DFT results

We ran r²SCAN+rVV10 on acetic acid adsorbed on Si(110), with one H on each top Si atom (molecular adsorbate, areal density 0.80 nm⁻²) (remark: at best metastable, as a reacted form is lower in r2SCAN+rVV10) and found that its deformation energy of the surface is 0.01 eV, its deformation energy of the adsorbate is 0.00 eV, its interaction energy of the deformed adsorbate and surface is -0.28 eV and its nonlocal dispersion term of the adsorption energy is -0.15 eV.

We ran HSE06 ΔSCF on r²SCAN geometries on an interstitial fluorine atom in diamond-cubic Ge [Fd-3m] (at the measured lattice, charge +1, atom: F with 2 Ge at 1.90 Å, part of the defect) (remark: such values missed their lab check, which had only other elements; one k-point can split like atoms by about 0.3 eV) and found that its core-level F 1s binding-energy shift (relative to interstitial F at charge -1) is 3.99 eV.